{"compound": "monoclinic ordered PbSe₀.₆Te₀.₄", "space_group": "C2/m, monoclinic", "system": "-2.4% biaxial strain in the (0001) plane, other dimensions held", "method": "r2SCAN", "energy relative to the unstrained cell [meV/atom]": 12.92, "mean in-plane stress, positive in tension [GPa]": -2.843}